DFT results

We ran DFT (PBEsol) on AlMn2Cr (110) in P4/mmm, No. 123 (6.0 Å film) (remark: doubtful) and found that its E_vac − E_F is 4.90 eV. We ran r2SCAN+rVV10 on CrB-type MnB (001) (17.6 Å film) and found that its E_vac − E_F is 4.62 eV. We ran HSE06 hybrid DFT on Zr3Hf2YN6 (100) in C2/m, No. 12 (13.7 Å film) and found that its E_vac − E_F is 2.06 eV. We ran r2SCAN+SOC on ZnLaCa (110) in I4mm, No. 107 (10.2 Å film) and found that its E_vac − E_F is 2.87 eV. We ran r2SCAN meta-GGA on Ag3Te (11-20) in P6_3/mmc, No. 194 (9.2 Å film) and found that its E_vac − E_F is 4.70 eV. We ran r2SCAN meta-GGA on the (100) surface of Ir8Co in I4/mmm (8.0 Å film) (remark: doubtful) and found that its E_vac − E_F is 4.89 eV. We ran r2SCAN meta-GGA on the (110) surface of Cu4Al in I4/m (12.2 Å film) and found that its E_vac − E_F is 4.28 eV. When InNi2La2 (100) in P4/mbm, No. 127 (3.8 Å film) is calculated with WC, the E_vac − E_F is 1.68 eV. We ran rev-vdW-DF2 on the (11-20) surface of BaPdAgZn in R3m (4.5 Å film) and found that its E_vac − E_F is 3.53 eV. When the (110) surface of CrMnAl2 in P4mm (10.2 Å film) is calculated with r2SCAN meta-GGA, the E_vac − E_F is 4.59 eV. When Al8Ru (101) in I4/mmm, No. 139 (14.2 Å film) is calculated with r2SCAN meta-GGA, the E_vac − E_F is 4.26 eV. We ran HISS on a (10-10) film of Sc3Pt2Ga3 (about 12 Å thick (on the ordered crystal's own axes)) and found that its E_vac − E_F is 3.61 eV.